bixbyite In₂O₃ in No. 206, calcium-for-indium substitution (Ca(In)), charge +1, spin 1, on the In site with 6 O at a mean 2.18 Å, about Ci symmetry, nucleus: In with 6 O at 2.14 to 2.20 Å, 2.15 Å from the atom with the most spin, mean of 2 alike
functional: r2SCAN on HSE06 geometries
remark: a lower, rearranged state exists; the isotropic part lacks core polarization
isotropic hyperfine coupling constant a_iso for ¹¹⁵In: -75.8 MHz
b(¹¹⁵In) (A∥ = a + 2b): -1.78 MHz

InGaZnO₄ in No. 10, defect pair of a zinc antisite on the gallium site and a zinc antisite on the gallium site (Zn(Ga)–Zn(Ga)), Ga and Zn ordered in rows, charge 0, spin 1, about C2h symmetry, nucleus: In with 6 O at 2.16 to 2.21 Å, 3.27 Å from the atom with the most spin, mean of 2 alike
functional: PBEsol on HSE06 geometries
remark: a mean over unlike nuclei or directions; not a gapped ground state in this method; the isotropic part lacks core polarization
isotropic hyperfine coupling constant a_iso for ¹¹⁵In: -17.0 MHz
b(¹¹⁵In) (A∥ = a + 2b): -0.12 MHz

Si, indium–vacancy pair (In(Si)–V(Si)), charge -1, spin 1, about D3d symmetry, nucleus: In with 6 Si at 2.83 to 2.85 Å, part of the defect, 2.83 Å from the atom with the most spin
functional: DD-PBE0 on HSE06 geometries
remark: the isotropic part lacks core polarization
isotropic hyperfine coupling constant a_iso for ¹¹⁵In: -255 MHz
b(¹¹⁵In) (A∥ = a + 2b): 2.34 MHz